According to r2SCAN+rVV10, a cubic CTi2(100) slab has a WF of 3.90 eV.